tetragonal RuRh4Al5(1 1 0) [P4/mmm], 8.4 Å thin film
functional: optB88-vdW
DOS near E_F (about ±0.2 eV): 0.542 states/eV per atom

CuAu-type NbIr
functional: rVV10
DOS near E_F (about ±0.2 eV): 0.806 states/eV per atom
average Fermi velocity: 6.253 10⁵ m/s

monoclinic InSbTe4 [C2/m]
functional: GGA-PBEsol
DOS near E_F (about ±0.2 eV): 0.580 states/eV per atom
shear modulus (VRH average): 9.55 GPa
Hill Young's modulus E_H: 27.06 GPa
polycrystalline Poisson's ratio ν (Hill average): 0.417
isotropic aggregate V_P: 3.122 km/s
shear sound speed (polycrystalline): 1.178 km/s

hexagonal HfZr2(10-10) [P6/mmm], 17.1 Å thin film
functional: LDA
DOS near E_F (about ±0.2 eV): 1.110 states/eV per atom

tetragonal MgAu2Bi(1 1 0) [P4/mmm], 7.3 Å thin film
functional: GGA-PBEsol
DOS near E_F (about ±0.2 eV): 0.386 states/eV per atom

tetragonal ordered Hf0.5Ti0.5N [I4_1/amd]
functional: LDA
DOS near E_F (about ±0.2 eV): 0.365 states/eV per atom

tetragonal Mg4Zr5(1 0 0) [I4/mmm], 4.7 Å thin film
functional: LDA
DOS near E_F (about ±0.2 eV): 1.406 states/eV per atom

orthorhombic Zr3ZnO [Cmcm]
functional: HSE06
DOS near E_F (about ±0.2 eV): 0.445 states/eV per atom

VRuCoGa [P4mm], (110) surface, 6.3 Å film
functional: GGA-PBEsol
DOS near E_F (about ±0.2 eV): 0.740 states/eV per atom
maximum local spin moment: 0.000 Bohr magnetons

tetragonal Y3AgZn2 [P4/mmm]
functional: GGA-PBEsol
DOS near E_F (about ±0.2 eV): 0.948 states/eV per atom
shear modulus (VRH average): 33.66 GPa
Hill Young's modulus E_H: 86.88 GPa
elastic constant C11: 99.50 GPa
elastic constant C12: 56.51 GPa
elastic constant C13: 52.51 GPa

monoclinic Ta2Nb4CN5(1 0 0) [C2/m], 16.9 Å thin film
functional: r²SCAN
DOS near E_F (about ±0.2 eV): 0.317 states/eV per atom

monoclinic HfTiMo2N4(0 1 0) [C2/m], 7.2 Å thin film
functional: HSE06
DOS near E_F (about ±0.2 eV): 0.313 states/eV per atom

monoclinic Sr2In3Bi2 [C2/m]
functional: optB88-vdW
DOS near E_F (about ±0.2 eV): 0.476 states/eV per atom

tetragonal Hf5Fe4Cu [P4/mmm]
functional: LDA
DOS near E_F (about ±0.2 eV): 0.558 states/eV per atom

tetragonal TiTa(1 0 0) [P4/nmm], 8.2 Å thin film
functional: r²SCAN+SOC
DOS near E_F (about ±0.2 eV): 1.296 states/eV per atom

tetragonal Hf4MoPd(1 1 0) [P4/mmm], 4.7 Å thin film
functional: r²SCAN+D3(BJ)
remark: doubtful
DOS near E_F (about ±0.2 eV): 0.951 states/eV per atom

ZrIrAs [P-62m], (10-10) surface, 17.0 Å film
functional: HSE06
DOS near E_F (about ±0.2 eV): 0.289 states/eV per atom

Ce2O2S [P-3m1]
functional: GGA-PBEsol
DOS near E_F (about ±0.2 eV): 2.086 states/eV per atom
maximum local spin moment: 0.849 Bohr magnetons

monoclinic Au4Sn2Bi3 [C2/m]
functional: WC
DOS near E_F (about ±0.2 eV): 0.483 states/eV per atom

Au4Cu3 [I4/mmm]
functional: r²SCAN+SOC
DOS near E_F (about ±0.2 eV): 0.292 states/eV per atom

MgY2Se3, (001) film, about 9 Å thick (on the ordered crystal's own axes), with Lu for the outermost Y
functional: HSE06
DOS near E_F (about ±0.2 eV): 0.518 states/eV per atom

RhCu5 [Cmmm]
functional: GGA-PBEsol
DOS near E_F (about ±0.2 eV): 0.506 states/eV per atom
shear modulus (VRH average): 56.76 GPa
Hill Young's modulus E_H: 154.5 GPa
polycrystalline Poisson's ratio ν (Hill average): 0.361
isotropic aggregate V_P: 5.136 km/s
shear sound speed (polycrystalline): 2.395 km/s

hexagonal Ca2Pd6As3(10-10) [P-62m], 12.6 Å thin film
functional: HSE06
DOS near E_F (about ±0.2 eV): 0.182 states/eV per atom

HfTiMoPd [P4mm], (110) surface, 4.6 Å film
functional: r²SCAN
DOS near E_F (about ±0.2 eV): 1.055 states/eV per atom

monoclinic Zr2Ti2C3(0 1 0) [C2/m], 4.8 Å thin film
functional: HSE06
DOS near E_F (about ±0.2 eV): 0.384 states/eV per atom

tetragonal SrAg2Al2(1 1 0) [P4/nmm], 8.8 Å thin film
functional: HSE06
DOS near E_F (about ±0.2 eV): 0.412 states/eV per atom

monoclinic Pt3SSe3Te2(0 1 0) [Cm], 7.8 Å thin film
functional: GGA-PBEsol
DOS near E_F (about ±0.2 eV): 0.509 states/eV per atom

orthorhombic Y2PdAuAl4(0 1 0) [Amm2], 10.9 Å thin film
functional: SCAN+rVV10
DOS near E_F (about ±0.2 eV): 0.368 states/eV per atom

tetragonal SrZn2Ge2(1 0 0) [P4/nmm], 6.5 Å thin film
functional: LDA
remark: doubtful
DOS near E_F (about ±0.2 eV): 0.454 states/eV per atom

cubic BaPtGa(0 0 1) [P2_13], 10.2 Å thin film
functional: HSE06
DOS near E_F (about ±0.2 eV): 0.388 states/eV per atom

Pt3Ag7, film, in (110) orientation,, around 9 Å thick, {111} surface in the parent cubic setting, substitutional Cu on the outermost Ag sites
functional: BEEF-vdW
remark: doubtful
DOS near E_F (about ±0.2 eV): 0.521 states/eV per atom

FeIr2 [C2/m], (100) surface, 18.6 Å film
functional: GGA-PBEsol
remark: not the ground state
DOS near E_F (about ±0.2 eV): 1.171 states/eV per atom
spin polarization near the Fermi level: 5.47 %
maximum local spin moment: 2.266 Bohr magnetons